{"formula": "the aqueous equilibrium [WO2(OH)2(H2O)2] + H4SiO4 ⇌ [WO2(H3SiO4)(OH)(H2O)2] + H2O", "case": "ligand, in any protonation state: silicate", "xc": "LC-ωPBE-D3(BJ)/SMD//B3LYP-D4 with no outer waters", "remark": "not checked against measurements, and ωB97M-V/SMD's mean absolute error on binding constants is 8.1 log units", "log10 of the equilibrium constant at 25 °C": 2.2}
{"formula": "aqueous equilibrium [WO3(OH)]⁻ + C6H6O2 ⇌ [WO2(C6H4O2)(OH)(H2O)]⁻", "case": "ligand, in any protonation state: catecholate", "xc": "ωB97M-V/SMD//B3LYP-D4 with 12 explicit outer waters plus a DLPNO-CCSD(T) correction found without them", "remark": "not checked against measurements, and ωB97M-V/SMD's mean absolute error on binding constants is 1.8 log units", "log10 of the equilibrium constant at 25 °C": 6.7}
{"formula": "reaction [Ru(OH)4(H2O)2] + HF ⇌ [RuF(OH)3(H2O)2] + H2O in aqueous solution", "xc": "r2SCAN-D4/SMD//B3LYP-D4 with no outer waters", "remark": "not checked against measurements, and ωB97M-V/SMD's mean absolute error on binding constants is 8.1 log units", "log10 of the equilibrium constant at 25 °C": 7.9}
{"formula": "the aqueous equilibrium [Hf(OH)4(H2O)2] + C3H4O4 ⇌ [Hf(C3H2O4)(OH)2(H2O)4]", "case": "ligand, in any protonation state: malonate", "xc": "ωB97M-V/SMD//B3LYP-D4 with 12 explicit outer waters", "remark": "not checked against measurements, and ωB97M-V/SMD's mean absolute error on binding constants is 1.8 log units", "log10 of the equilibrium constant at 25 °C": 9.8, "standard Gibbs energy of reaction at 25 °C [kJ/mol]": -55.9}
{"formula": "[TiO(OH)4]2- + C2H5NO2 = [TiO(C2H4NO2)(OH)3(H2O)]2- (aqueous)", "case": "ligand, in any protonation state: glycinate", "xc": "PBE0-D3(BJ)/SMD//B3LYP-D4 with 12 explicit outer waters", "remark": "not checked against measurements, and ωB97M-V/SMD's mean absolute error on binding constants is 1.8 log units", "log10 of the equilibrium constant at 25 °C": -0.4}
{"formula": "the aqueous equilibrium [MoO3(OH)]⁻ + C2H4O2 ⇌ [MoO3(C2H3O2)]⁻ + H2O", "case": "ligand, in any protonation state: acetate", "xc": "r2SCAN-D4/SMD//B3LYP-D4 with no outer waters", "remark": "not checked against measurements, and ωB97M-V/SMD's mean absolute error on binding constants is 8.1 log units", "log10 of the equilibrium constant at 25 °C": -1.9}
{"formula": "reaction [Sn(OH)4(H2O)2] + NH2OH ⇌ [Sn(NH2OH)(OH)4(H2O)] + H2O in aqueous solution", "case": "ligand, in any protonation state: hydroxylamine", "xc": "ωB97M-V/SMD//B3LYP-D4 with no outer waters", "remark": "not checked against measurements, and ωB97M-V/SMD's mean absolute error on binding constants is 8.1 log units", "log10 of the equilibrium constant at 25 °C": 3.3, "standard Gibbs energy of reaction at 25 °C [kJ/mol]": -18.7}
{"formula": "solution-phase reaction C3H6O3 + [SiO2(OH)2]²⁻ → H2O + [SiO(C3H4O3)(OH)2]²⁻ (solvent: water)", "case": "ligand, in any protonation state: L-lactate", "xc": "r2SCAN-D4/SMD//B3LYP-D4 with 12 explicit outer waters", "remark": "not checked against measurements, and ωB97M-V/SMD's mean absolute error on binding constants is 1.8 log units", "log10 of the equilibrium constant at 25 °C": 4.2}
{"formula": "aqueous complexation reaction [TiO(H2O)5]2+ + H3PO4 = [TiO(H3PO4)(H2O)4]2+ + H2O", "case": "ligand, in any protonation state: phosphate", "xc": "PBE0-D3(BJ)/SMD//B3LYP-D4 with 12 explicit outer waters", "remark": "not checked against measurements, and ωB97M-V/SMD's mean absolute error on binding constants is 1.8 log units", "log10 of the equilibrium constant at 25 °C": -0.9}
{"formula": "aqueous equilibrium [MoO3(OH)]⁻ + C4H6O6 ⇌ [MoO2(C4H4O6)(OH)(H2O)]⁻", "case": "ligand, in any protonation state: L-tartrate", "xc": "LC-ωPBE-D3(BJ)/SMD//B3LYP-D4 with no outer waters", "remark": "not checked against measurements, and ωB97M-V/SMD's mean absolute error on binding constants is 8.1 log units", "log10 of the equilibrium constant at 25 °C": 2.6}
{"formula": "1:1 complex formation in water (MoO2(OH)2(H2O) + C6H6O ⇄ MoO2(C6H5O)(OH)(H2O)2)", "case": "ligand, in any protonation state: phenolate", "xc": "ωB97M-V/C-PCM//B3LYP-D4 with no outer waters", "remark": "not checked against measurements, and ωB97M-V/SMD's mean absolute error on binding constants is 8.1 log units", "log10 of the equilibrium constant at 25 °C": -2.7}
{"formula": "1:1 complex formation in water (ReO2(O2)(OH)(H2O) + H2O2 ⇄ ReO3(HO2)(H2O2)(H2O))", "case": "ligand, in any protonation state: peroxide", "xc": "ωB97M-V/C-PCM//B3LYP-D4 with no outer waters", "remark": "not checked against measurements, and ωB97M-V/SMD's mean absolute error on binding constants is 8.1 log units", "log10 of the equilibrium constant at 25 °C": -4.3}
{"formula": "reaction [Ta(C2O4)(OH)3(H2O)] + C2H2O4 ⇌ [TaO(C2HO4)(C2O4)(H2O)2] + H2O in aqueous solution", "case": "ligand, in any protonation state: oxalate", "xc": "ωB97M-V/C-PCM//B3LYP-D4 with no outer waters", "remark": "not checked against measurements, and ωB97M-V/SMD's mean absolute error on binding constants is 8.1 log units", "log10 of the equilibrium constant at 25 °C": -5.3}
{"formula": "[WO4]2- + H4SiO4 = [WO3(H2SiO4)(H2O)]2- (aqueous)", "case": "ligand, in any protonation state: silicate", "xc": "ωB97M-V/SMD//B3LYP-D4 with 12 explicit outer waters", "remark": "not checked against measurements, and ωB97M-V/SMD's mean absolute error on binding constants is 1.8 log units", "log10 of the equilibrium constant at 25 °C": -7.2, "standard Gibbs energy of reaction at 25 °C [kJ/mol]": 41.0}
{"formula": "reaction [B(OH)3] + C6H6O2 ⇌ [B(C6H5O2)(OH)2] + H2O in aqueous solution", "case": "ligand, in any protonation state: catecholate", "xc": "r2SCAN-D4/SMD//B3LYP-D4 with 12 explicit outer waters", "remark": "not checked against measurements, and ωB97M-V/SMD's mean absolute error on binding constants is 1.8 log units", "log10 of the equilibrium constant at 25 °C": -2.5}
{"formula": "reaction [B(OH)3] + H3PO4 ⇌ [B(H2PO4)(OH)2] + H2O in aqueous solution", "case": "ligand, in any protonation state: phosphate", "xc": "ωB97M-V/SMD//B3LYP-D4 with no outer waters", "remark": "not checked against measurements, and ωB97M-V/SMD's mean absolute error on binding constants is 8.1 log units", "log10 of the equilibrium constant at 25 °C": -2.5, "standard Gibbs energy of reaction at 25 °C [kJ/mol]": 14.3}